Simulation summary

With DFT-r2SCAN, we obtain for Li5CaLaTe2 [P4/nmm] (remark: the magnetic order is undecided) a net magnetization of 0.03 μB per atom.
With DFT-r2SCAN, we obtain for HgTaO3 [P41212] (temperature: 300) a phonon thermal conductivity κph in the direction where it is highest, from the Boltzmann equation with r2SCAN at 300 K of 2.15 W/m·K, an average LTC at 300 K excluding isotope scattering, from r2SCAN Boltzmann transport calculations of 1.80 W/m·K, a 4ph scattering rate Γ_4ph normalised by the total rate for heat-carrying modes at 300 K (BTE with r2SCAN force constants) of 10.8 %, a phonon mean free path at 50% cumulative lattice thermal conductivity at 300 K (BTE, r2SCAN) of 4.8 nm, a r2SCAN-BTE κl ∥ a at 300 K of 1.62 W/m·K and a r2SCAN lattice thermal conductivity κL in the b direction at 300 K from the phonon Boltzmann equation of 1.62 W/m·K.
Calculations on MgCo2O4 [P4122] with Boltzmann equation in r2SCAN (remark: without scattering by spins) yield a r2SCAN Boltzmann-transport lattice thermal conductivity anisotropy (highest/lowest direction) at 300 K of 1.05, a r2SCAN BTE phonon thermal conductivity κph in the direction of poorest heat conduction at 300 K of 30.45 W/m·K and a direction-averaged lattice contribution to the thermal conductivity at 300 K from Boltzmann transport theory at the r2SCAN level of 31.00 W/m·K.
With r2SCAN, harmonic, we obtain for cubic TiC a lowest zone-centre optical mode frequency calculated with r2SCAN (negative if imaginary) of 511 cm⁻¹, a frequency of the top phonon branch at Γ at the r2SCAN level, ignoring LO-TO splitting of 511 cm⁻¹, a lowest cell-doubling phonon frequency (r2SCAN, negative if imaginary) of 255 cm⁻¹, a r2SCAN most negative phonon frequency (0 if no imaginary modes) of 0 cm⁻¹, a max. phonon freq. (r2SCAN) of 743 cm⁻¹ and an average phonon frequency (r2SCAN) of 450 cm⁻¹.
Calculations on Ge3Si [I-42d] with DFT-r2SCAN yield a compression modulus of 78 GPa.
Calculations on rhombohedral Bi2Te3 [R-3m] with phonons at Γ and the response to a field (r2SCAN+rVV10) yield an AMSET input static dielectric constant ε0 of 73.5 and an effective polar optical phonon energy ħω_po of 16 meV.
Calculations on Mg3Al3N5 [R3m] with DD-RSH-CAM yield a computed band gap of 4.10 eV.
With r2SCAN, intrinsic part, bands filled at 300 K, we obtain for HfTa2C2 [R-3m] a spin-Hall conductivity (SHC) at the r²SCAN level of -841 ħ/e S/cm and a SHC for spin along the spin-current direction (r2SCAN) of 22 ħ/e S/cm.